First-principles data

Formula & Space group & System & Method & Result \\
\hline
BGa₅P₆ & No. 156 & - & GGA-PBEsol & effective mass of electrons 0.24 m_0 \\
AlB2-type vanadium diboride & No. 191 & - & r²SCAN & density of states within about 0.2 eV of the Fermi energy 0.380 states/eV per atom; average band velocity magnitude at EF 5.102 10⁵ m/s \\
Nb₂O₆PbSr & No. 123 & biaxially strained by -2.4% in the (001) plane & GGA-PBE & V/N 13.1 Å³ per atom \\
ordered Sc₀.₅Ga₀.₅N & No. 166 & - & MACE-MPA-0+D3(BJ) (machine-learned potential) & V/N 10.3 Å³ per atom \\